We ran RPBE//r²SCAN+rVV10 on a neutral S atom on C's site in H-covered diamond(110) (1.07 nm² cell) (remark: r2SCAN+rVV10 missed its lab check; a carrier lies partly on the slab's underside; its electronic state is in doubt; the dopant has lost some of that site's bonds; the reference's carrier lies at the surface, so it depends on that one's depth) and found that its segregation energy E(atomic layer 2) − E(atomic layer 5) is -2.31 eV.